First-principles data

| Crystal | Symmetry | Method | Remark | Energy to give off solid Se [eV per Se atom] |
|---|---|---|---|---|
| Al$_4$Ge$_3$Se$_4$Si | Pm | r2SCAN+rVV10 | the crystal is unstable | 1.72 |
| rubidium indium aluminum selenide (RbIn$_3$Al$_4$Se$_8$) | P1 | r2SCAN+rVV10 | the crystal is unstable | 1.57 |